Simulation summary

With GGA-PBEsol, we obtain for the Va_V^× defect in cubic Ru2VZn in Fm-3m, no. 225 (32-atom cell, from the pure elements) a formation enthalpy of 4.14 eV.